Simulation summary

When tetragonal (P42/nmc) Hf0.5Zr0.5O2:Pb with Pb at a cation-site fraction of 3.12% and compensating V_O at an O-site fraction of 1.56% (no applied stress, one SQS realization with cell contents Zr16Hf15PbO63) is calculated with r2SCAN+rVV10, the mass density is 8.278 g/cc.

We ran rev-vdW-DF2 on Al(CH3)3I(a) → Al(CH3)2I(a) + CH3(a) on the molybdenum (110) surface (remark: a reactant or product has no intact minimum; further bonds break past the saddle) and found that its dTS(Al-C), breaking bond is 2.68 Å, its TS imaginary mode frequency with a frozen slab (absolute value) is 63 cm^-1, its q_Bader(ads) at the TS is -0.55 e and its E_ZPE(TS) − E_ZPE(IS) is 0.00 eV.

We ran PBEsol on rutile-type TiO2 with 1 substitutional Al on the Ti sublattice and 1 interstitial H per 8-formula-unit cell (lowest-energy configuration sampled, (001) thin film at 0% biaxial epitaxial strain, space group P1, axes referred to ideal rutile with a ≤ b) (remark: the same calculation in r2SCAN+rVV10 missed its lab check; r2SCAN+rVV10 missed a lab check of how strain shifts anatase's soft mode; undoped rutile TiO2 comes out much too soft) and found that its soft-mode wavenumber along a is 74 cm^-1, its ω_soft (E ∥ b) is 98 cm^-1, its soft-mode wavenumber along c is 94 cm^-1, its soft-mode share of the a-axis lattice permittivity is 0.11, its soft-mode share of the b-axis lattice permittivity is 0.32 and its proportion of the ionic dielectric response along c arising from the soft phonon is 0.64.

We ran HSE06-D3//r2SCAN+rVV10 on the Si2H6 adsorption complex on OH-covered amorphous SiO2, with 4.1 OH groups/nm² (molecular adsorption, coverage 0.69 nm⁻²) (remark: the same calculation in r2SCAN+rVV10 missed its lab check; one small patch, and a learned potential made the glass; the surface is metastable, as it has a lower form) and found that its adsorption energy (negative if bound) is -0.66 eV.